Simulation summary

Within GGA-PBEsol, monoclinic LaCuO₃ (P2₁/c, monoclinic) (remark: doubtful) is found to have a conduction-band effective mass of 3.30 mₑ. Within r²SCAN, monoclinic BaCa₃Au₂O₄Cl₂ (Pm, monoclinic) is found to have a heat of formation of -2.3 eV/atom.